Simulation summary

Task: estimate the GGA-PBE result for monoclinic Ag2InSn (P2/m, monoclinic) (periodic 1/1 multilayer) (remark: doubtful: it includes the strain energy of another functional's geometry).
Answer: heat of formation 0.07 eV atom⁻¹

Q: What does GGA-PBE give for orthorhombic BaPbAsI (Pmm2, orthorhombic)?
A: The heat of formation is -0.73 eV atom⁻¹.

Task: estimate the SevenNet-0+D3(BJ) (machine-learned potential) result for GaBP2O8 (P-4) (2 + 2 superlattice).
Answer: heat of formation -2.25 eV atom⁻¹

Q: What does r²SCAN give for monoclinic PtNiGeSi (Pm, monoclinic) (remark: doubtful: it includes the strain energy of another functional's geometry)?
A: The heat of formation is -0.47 eV atom⁻¹.